When Ir on Si's site in 4H-SiC (P63mc) (on the hexagonal site of Si, net spin 0 μB at charge +1 and 1 μB at charge 0) is calculated with DD-r2SCAN (remark: such values missed their lab check), the vertical luminescence energy for conduction-band electron capture, initial defect charge +1 is 1.29 eV, the vertical defect-to-conduction-band transition energy, initial charge 0 is 1.91 eV, the vertical photoluminescence energy for hole capture at charge 0 is 1.60 eV and the vertical optical ionization energy, hole to the valence band, initial charge state +1 is 2.21 eV.
We ran HISS on interstitial H in wurtzite GaN (P63mc) (net spin 1 μB at charge 0 and 0 μB at charge -1) (remark: one charge is never the lowest (negative U); such values missed their lab check) and found that its vertical luminescence energy for conduction-band electron capture, initial defect charge 0 is 0.43 eV, its vertical defect-to-conduction-band transition energy, initial charge -1 is 2.69 eV, its vertical photoluminescence energy for hole capture at charge -1 is 1.37 eV and its vertical optical ionization energy, hole to the valence band, initial charge state 0 is 3.62 eV.
When interstitial H next to interstitial O in diamond cubic Si (Fd-3m) (net spin 0 μB at charge +1 and 1 μB at charge 0) is calculated with DD-r2SCAN (remark: one charge is never the lowest (negative U); such values missed their lab check), the vertical luminescence energy for conduction-band electron capture, initial defect charge +1 is 0.20 eV, the vertical defect-to-conduction-band transition energy, initial charge 0 is 0.35 eV, the vertical photoluminescence energy for hole capture at charge 0 is 0.80 eV and the vertical optical ionization energy, hole to the valence band, initial charge state +1 is 0.95 eV.
We ran r2SCAN on substitutional selenium on the oxygen site in monoclinic hafnium(IV) oxide (O site type: 3 × Hf at mean 2.08 Å, spin polarization 0 μB at q = 0 and 1 μB at q = -1) (remark: one charge would lose its carrier to a band; the host also self-traps holes; such energies were too low in their lab check) and found that its vertical photoluminescence energy for hole capture at charge -1 is 3.94 eV.
We ran HISS on substitutional manganese on the silicon site in beta-trisilicon tetranitride (P6$_{3}$/m) (net spin moment: 4 μB for charge -1, 5 μB for charge -2) (remark: such values missed their lab check) and found that its vertical luminescence energy for conduction-band electron capture, initial defect charge -1 is 2.60 eV, its vertical defect-to-conduction-band transition energy, initial charge -2 is 4.39 eV, its vertical photoluminescence energy for hole capture at charge -2 is 2.23 eV and its vertical optical ionization energy, hole to the valence band, initial charge state -1 is 4.03 eV.
When substitutional chromium on the silicon site in α-quartz silicon(IV) oxide (P3$_{2}$21) (net spin moment: 2 μB for charge 0, 3 μB for charge -1) is calculated with HSE06 (remark: such energies were too low in their lab check), the vertical luminescence energy for conduction-band electron capture, initial defect charge 0 is 1.51 eV, the vertical defect-to-conduction-band transition energy, initial charge -1 is 4.73 eV, the vertical photoluminescence energy for hole capture at charge -1 is 3.10 eV and the vertical optical ionization energy, hole to the valence band, initial charge state 0 is 6.31 eV.
When a vacancy of Ge in diamond-cubic Ge (Fd-3m) (net spin 2 μB at charge -2 and 1 μB at charge -3) is calculated with r2SCAN (remark: the spin is unsure; one charge would lose its carrier to a band; depends on the cell's size; such energies were too low in their lab check), the vertical photoluminescence energy for hole capture at charge -3 is 0.45 eV.
When the complex formed by a vacant oxygen site and a vacant oxygen site in wurtzite zinc monoxide (net spin moment: 1 μB for charge +1, 0 μB for charge 0) is calculated with DD-r2SCAN (remark: one charge is never the lowest (negative U); the pair isn't bound at some charges; such values missed their lab check), the vertical luminescence energy for conduction-band electron capture, initial defect charge +1 is 0.16 eV, the vertical defect-to-conduction-band transition energy, initial charge 0 is 2.23 eV, the vertical photoluminescence energy for hole capture at charge 0 is 1.12 eV and the vertical optical ionization energy, hole to the valence band, initial charge state +1 is 3.19 eV.
When substitutional zinc on the lanthanum site in hexagonal lanthanum sesquioxide (P-3m1) (net spin moment: 1 μB for charge 0, 0 μB for charge -1) is calculated with HSE06 (remark: the same atoms are lower as another defect; such energies were too low in their lab check), the vertical luminescence energy for conduction-band electron capture, initial defect charge 0 is 3.32 eV.
We ran HSE06 on substitutional cobalt on the zirconium site in monoclinic zirconium(IV) oxide (net spin moment: 5 μB for charge 0, 4 μB for charge -1) (remark: such energies were too low in their lab check) and found that its vertical luminescence energy for conduction-band electron capture, initial defect charge 0 is 3.08 eV.